First-principles data

We ran r2SCAN on hexagonal Sr$_3$Mg$_3$CuCd$_2$ (P$\bar{6}$2m, hexagonal) and found that its magnetic moment is 0.00 μ_B/atom.